Calculated properties

When the (11-20) surface of YSeF (P6<sub>3</sub>/mmc) (5.9 Å film) is calculated with vdW-DF2, the electron affinity is 3.96 eV.

We ran r2SCAN meta-GGA on the (10-10) surface of Ni2Zn2Ge (P-3m1) (6.8 Å film) and found that its work function is 4.45 eV.